Calculated properties

bare α-quartz SiO<sub>2</sub>(0001), dangling bonds closed as Si–O–Si bridges, etch step (*O)3SiF + HF(g) + HF(g) → (*O)2SiF2 + *OH + HF(g) (HF breaking the Si-O back bond, with a second HF as the proton's relay; once the site has reacted with 1 HF), 1.44 nm² supercell by r2SCAN+rVV10 (remark: one edge is a state of the slab's back) -> HOMO level of the slab before the etch step (E<sub>vac</sub> = 0) -8.63 eV, E<sub>LUMO</sub> (slab, before reaction, vs. vacuum) -2.39 eV, vacuum-aligned highest occupied level of the product slab, free of gaseous products -8.55 eV, position of the slab's lowest empty electronic level after the step and loss of any gaseous product (vacuum level set to zero) -2.38 eV